Simulation summary

Within TASK, a near-interfacial V_Si center in an Al$_{2}$O$_{3}$-on-Si(001) stack (4.6 Å into the Si from interface 2, the lower (001) face of Si against Al2O3, at a site bonded to 4 Si) (remark: one site in one model; a metastable level in HSE06; a nearby site is lower; a lower state of another sort isn't counted; not converged with the cell's size; the same calculation in HSE06 missed its lab check) is found to have a 0/-2 CTL with respect to the VBM of Si of 0.60 eV.
Within HSE06, a Si dangling bond (backed by two O and one Si) with added S near the interface of SiO2 on Si(110) (depth in a-SiO$_{2}$ = 1.4 Å, relative to interface 1) (remark: one site in one model; a lower structure may be missing; the passivant also bonds to other atoms; this method missed its lab check) is found to have a +1/-1 CTL with respect to the VBM of Si of 0.18 eV.